Computed values

1. InRh2Ta2 [I4/mmm]: PET-OMat-S (machine-learned potential) volume 17.2 Å³/atom
2. Pb4Cd2O4BrCl3 [P1]: r²SCAN+rVV10 calculated band gap 2.67 eV
3. CoFe6Ge [P4/mmm]: r2SCAN density of states within about 0.4 eV of the Fermi level 0.534 states/eV per atom, spin polarisation near the Fermi level -39.91 %, largest spin moment on one atom 2.799 μB
4. PbCaBa [P4/nmm], (101) facet, 4.4 Å thick layer: HISS calculated band gap 0.44 eV
5. ZnIr3 [P-6m2]: MACE-MPA-0 (machine-learned potential) shear modulus (Hill average) 109.9 GPa, Young's modulus (Hill average) 293.1 GPa, elastic constant C11 488.5 GPa, elastic constant C12 208.6 GPa, elastic constant C13 200.3 GPa, elastic constant C33 446.5 GPa
6. In8P4As3Sb [Cm], Hg atom occupying an In lattice site (site 7 of 8), 1 out of 16: TM (remark: doubtful: it includes the strain energy of another functional's geometry) substitution energy 1.02 eV
7. FePb2C6N6 [P-3], sheet, 2 layers: HISS ionization energy 5.71 eV
8. HfMo3 [Immm]: PET-MAD-S 1.6 (machine-learned potential) shear modulus (Hill average) 86.22 GPa, Young's modulus (Hill average) 222.8 GPa, Poisson's ratio (Hill average) 0.292, longitudinal speed of sound in a polycrystal 5.059 km/s, transverse speed of sound in a polycrystal 2.741 km/s, elastic Debye temperature 355.1 K